Calculated properties

| Compound | Symmetry | System | Theory | Result |
|---|---|---|---|---|
| 1T-hafnium diselenide | P-3m1 | - | rev-vdW-DF2 | volume 24.8 Å³/atom |
| ordered MgSn0.5Si0.5N2 | I-4 | - | HSE06@PBE | calculated smallest direct gap 3.685 eV |
| BeMg2SeTe2 | Imm2 | - | DFT (r2SCAN) | calculated band gap 2.19 eV |
| iron lead germanide (FePbGe) | P4_2/mcm | - | MACE-MPA-0 (machine-learned potential) | volume 18.6 Å³/atom |
| Ga6InN4As3 | R3m | (0001) in-plane biaxial strain of +1% | DFT (r2SCAN) | density of states within about 0.4 eV of the Fermi level 0.087 states/eV per atom; energy relative to the unstrained cell 2.147 meV/atom; mean in-plane stress, positive in tension 2.089 GPa |
| Rh-Cu compound Rh3Cu7 | Cm | - | DFT (LDA) | calculated band gap 0.00 eV |
| Cd2Hg2ZnSe5 | I-4m2 | -1% uniaxial strain along [001] | PET-OMAD-S (machine-learned potential) | energy relative to the unstrained cell 0.223 meV/atom; uniaxial stress, positive in tension -0.258 GPa |
| Ta-Cu-Al compound TaCu2Al5 | I4/mmm | under an applied pressure of 6 GPa | rev-vdW-DF2 | density of states within about 0.2 eV of the Fermi level 0.362 states/eV per atom |